CuInSn$_2$(110) (space group P4/mmm) (film thickness 11.3 Å) was studied in r2SCAN+SOC, where its calculated band gap equals 0.00 eV.